DFT results

HgZn2In (space group F-43m) by DFT-PBE → formation energy 0.17 eV/atom
Ge5HfN8 (space group I-4) by DFT-PBE (remark: doubtful: it includes the strain energy of another functional's geometry) → formation energy -0.19 eV/atom
monoclinic MgZn4CdO6 (space group C2) by DFT-PBE (remark: doubtful: it includes the strain energy of another functional's geometry) → formation energy -1.52 eV/atom
monoclinic CoPtNi2 (space group C2/m) by optB86b-vdW (remark: doubtful: it includes the strain energy of another functional's geometry) → formation energy -0.02 eV/atom
orthorhombic IrPdGeSi (space group Pmn21) by DFT (LDA) (remark: doubtful: it includes the strain energy of another functional's geometry) → formation energy -0.57 eV/atom
CoNiSi2Ge2 (space group R-3m) by PET-OMat-S (machine-learned potential) → formation energy -0.28 eV/atom
trigonal VW3S7Se (space group P3m1) by DFT (LDA) (remark: doubtful: it includes the strain energy of another functional's geometry) → formation energy -1.04 eV/atom
monoclinic HfSi4Ge5 (space group Cm) by DFT-PBEsol → formation energy 0.19 eV/atom
monoclinic ordered Sn0.5Si0.5O2 (space group C2/m) by SevenNet-0 (machine-learned potential) → formation energy -2.05 eV/atom
tetragonal Ba2SrCr2O6 (space group I4/mmm) by PBE+U → formation energy -2.73 eV/atom
rhombohedral CuBiSe2 (space group R3m) by DFT-PBE (remark: doubtful: it includes the strain energy of another functional's geometry) → formation energy -0.09 eV/atom; vs lab value: CuBiSe2 (phase not stated): formation enthalpy = -105.9 kJ/mol (298 K, EMF)
rhombohedral IrCo3GeSi3 (space group R3) by DFT-PBEsol → formation energy -0.58 eV/atom
trigonal Cd6SSe3Te2 (space group P3m1) by DFT-PBEsol → formation energy -0.40 eV/atom
monoclinic Gd2GaAlO6 (space group Cm) by MACE-MPA-0 (machine-learned potential) → formation energy -3.09 eV/atom
tetragonal Pb2TiRuO6 (space group P4/mmm) by TPSS (remark: doubtful: it includes the strain energy of another functional's geometry) → formation energy -1.67 eV/atom
Sr2Pb2As3Cl3 (space group Cm) by DFT-PBE → formation energy -1.08 eV/atom